DFT results

Within r²SCAN+rVV10, Cs₂GeH₄ (P2₁/m) is found to have a distance to the next valence band of 0.00 eV. RbLuHgS₃ (Cmcm) was studied in r²SCAN+rVV10, where its distance to the next valence band equals 0.03 eV. Within DFT-r2SCAN, TeSeO₄ (Cc) is found to have a distance to the next valence band of 0.17 eV. LaLu₃S₆ (P2₁/m) was studied in DFT-r2SCAN, where its distance to the next valence band equals 0.34 eV. PtAsP (P213) was studied in DFT-r2SCAN, where its distance to the next valence band equals 0.55 eV. K₃HoSi₂O₇ (P6₃/mcm) was studied in DFT-r2SCAN, where its distance to the next valence band equals 0.00 eV. Within r²SCAN+rVV10, KCuCl₂ (R3̄m) is found to have a distance to the next valence band of 0.00 eV. YCuOTe (P4/nmm) was studied in DFT-r2SCAN, where its distance to the next valence band equals 0.00 eV. RbBiCu₂Cl₆ (R3̄) was studied in r²SCAN+rVV10, where its distance to the next valence band equals 0.00 eV. C₆H₁₀N₂₀O₆ (P1̄) was studied in r²SCAN+rVV10, where its distance to the next valence band equals 0.29 eV. Within r²SCAN+rVV10, CsLiZrBr₆ (P3̄1c) is found to have a distance to the next valence band of 0.00 eV. TeS2 (P-3m1) was studied in r²SCAN+rVV10, where its distance to the next valence band equals 1.23 eV. CsTlMgBr₆ (P312) was studied in r²SCAN+rVV10, where its distance to the next valence band equals 0.00 eV. K2NaPaTe4 (P2/m) was studied in r²SCAN+rVV10, where its distance to the next valence band equals 0.03 eV. Within r²SCAN+rVV10, Ca(SH)₂ (P3̄m1) is found to have a distance to the next valence band of 0.00 eV. Dy₂GeI₂ (P3̄m1) was studied in r²SCAN+rVV10, where its distance to the next valence band equals 0.00 eV. Within r²SCAN+rVV10, La2AgInTe5 (Cmc21) is found to have a distance to the next valence band of 0.20 eV. SrAg2GeS4 (Pmn21) was studied in r²SCAN+rVV10, where its distance to the next valence band equals 0.31 eV. Li3ScIn2O6 (C2/m) was studied in DFT-r2SCAN, where its distance to the next valence band equals 0.01 eV. YTaPt₂Sn₂ (Pmn2₁) was studied in DFT-r2SCAN, where its distance to the next valence band equals 0.07 eV. C10H17N7O2 (P-1) was studied in r²SCAN+rVV10, where its distance to the next valence band equals 0.01 eV. Within DFT-r2SCAN, BaSr₄O₅ (C2/m) is found to have a distance to the next valence band of 0.00 eV. Mg2Si2AsP3 (C2) was studied in DFT-r2SCAN, where its distance to the next valence band equals 0.22 eV. Within r²SCAN+rVV10, TlAcOBr₂ (P4/nmm) is found to have a distance to the next valence band of 0.08 eV.